DFT results

[r2SCAN+rVV10] Si(111) surface with each outermost Si atom capped by one H atom, surface Si atom (bonded to 3 Si, and to Si of the adsorbate; 0.1 Å above the adsorbate-free surface's top heavy atom) beside the adsorbed product of the step Si-H* + SiMe3(NMe2) → Si-SiMe3* + HNMe2, surface coverage 0.87 nm⁻² (remark: the product may have lower forms): length of the Si–Si bond = 2.36 angstrom, Si–Si bond distance to the adsorbed species = 2.39 angstrom